First-principles data

## tetragonal Mg5Zn4Al4 (space group I4/m), (101) slab, 7.6 Å thick layer
LDA results
remark: doubtful
electronic DOS in a window of about ±0.2 eV centered on the Fermi energy: 0.413 states/eV per atom

## rhombohedral Ta7Cr6 (space group R-3m)
MACE-MPA-0 (machine-learned potential) results
ΔH_f: -0.03 eV/atom

## monoclinic Nb3WMo6 (space group P21/m), (010) slab, 8.9 Å thick layer
GGA-PBEsol results
surface energy per unit area: 3.01 J m⁻²

## cubic MgRuRhSi (space group F-43m)
GGA-PBEsol results
ΔH_f: -0.61 eV/atom

## tetragonal Ni3AuZn2 (space group P4/mmm), (110) slab, 7.9 Å thick layer
r²SCAN results
theoretical band gap: 0.00 eV

## cubic MoCoSi (space group F-43m), (110) slab, 7.8 Å thick layer
PET-OMat-S (machine-learned potential) results
surface energy per unit area: 1.89 J m⁻²

## Cd2HgZnS4 (space group I-42m)
GGA-PBEsol results
orientationally averaged effective hole mass (harmonic average): 0.225 m_e
polycrystalline shear modulus in the Voigt-Reuss-Hill approximation: 20.55 GPa
VRH Young's modulus: 55.79 GPa
C11: 80.87 GPa
C12: 57.54 GPa
C13: 57.41 GPa

## BaGe7P12 (space group R-3)
GGA-PBEsol results
bulk modulus K: 46 GPa

## rhombohedral CoAuSn6 (space group R-3), (10-10) slab, 9.1 Å thick layer
GGA-PBEsol results
theoretical band gap: 0.00 eV

## monoclinic YPd4Zn8 (space group C2/m), Al_Zn defect (12-fold site), substituted fraction x = 1/16
r²SCAN results
substitutional energy: -0.56 eV

## trigonal MnIr3Al2 (space group P-3m1)
r²SCAN results
transverse wave speed c_T in a polycrystalline solid: 3.002 km/s
elastic Debye temperature θ_D: 416.9 K

## orthorhombic MgCu2SiS2Se2 (space group Fmm2), Sb_Si defect, substituted fraction x = 1/4
optPBE-vdW results
remark: doubtful: it includes the strain energy of another functional's geometry
substitutional energy: 1.80 eV

## orthorhombic WMoRu5Co (space group Amm2)
BLYP results
electronic DOS in a window of about ±0.4 eV centered on the Fermi energy: 0.917 states/eV per atom

## WPt2 (space group Cmcm), (001) surface, 6.8 Å film
WC results
electronic DOS in a window of about ±0.2 eV centered on the Fermi energy: 0.587 states/eV per atom

## orthorhombic CsKAs3 (space group Fmmm)
LDA results
ΔH_f: -0.48 eV/atom

## monoclinic In5GaSe3S3 (space group Cm), two-dimensional (2D) nanosheet, 1-layer
optPBE-vdW results
CBM depth below vacuum: 4.66 eV

## orthorhombic Mo3CAs (space group Cmcm)
r²SCAN results
lattice parameter a: 3.133 Å
length of lattice vector b: 10.94 Å
cell length c: 7.964 Å
density: 9.124 g/cc
average distance from each atom to its closest neighbor: 2.192 Å
average distance from As to its 8 nearest neighbors: 2.671 Å

## tetragonal ThNAt (space group P4/nmm)
rVV10 results
bulk modulus K: 39 GPa

## tetragonal BaZn2AlSn (space group I4mm), (100) slab, 6.9 Å thick layer
HSE results
remark: doubtful: it includes the strain energy of another functional's geometry
surface energy per unit area: 0.78 J m⁻²

## orthorhombic In3Ga3S8 (space group Imm2), V_Ga^{0} defect (6-fold site), periodic cell with 28 atoms
HSE results
electronic DOS in a window of about ±0.4 eV centered on the Fermi energy: 0.080 states/eV per atom

## IrAsTe (space group P21/c), (001) surface, 12.4 Å film
PET-OMAD-S (machine-learned potential) results
surface energy per unit area: 1.01 J m⁻²

## TlNi3O6 (space group C2/m)
GGA-PBEsol results
electronic DOS in a window of about ±0.2 eV centered on the Fermi energy: 0.708 states/eV per atom
polycrystalline shear modulus in the Voigt-Reuss-Hill approximation: 30.08 GPa
VRH Young's modulus: 77.97 GPa
isotropic Poisson ratio (VRH): 0.296
polycrystalline P-wave velocity: 4.136 km/s
transverse wave speed c_T in a polycrystalline solid: 2.226 km/s

## trigonal RaSr2Cd6As6 (space group P-31m)
HSE results
energy of mixing ΔE_mix (reference states: RaCd2As2 and SrCd2As2, both in space group P-3m1): 10.88 meV per atom

## rhombohedral SrLaTeSe (space group R3m), (11-20) slab, 6.6 Å thick layer
r²SCAN results
work function: 2.48 eV